DFT results

- rhombohedral Y2Co3Si (space group R-3m), treated as non-magnetic: r2SCAN crystallographic density Dx 7.05 g cm⁻³, E_coh per atom 4.77 eV per atom, density of states at the Fermi energy 0.861 per eV per atom
- orthorhombic MnNi5 (space group Cmmm): r2SCAN crystallographic density Dx 8.80 g cm⁻³, decomposition energy (negative if stable) 7 meV/atom, E_coh per atom 4.54 eV per atom, density of states at the Fermi energy 0.63 per eV per atom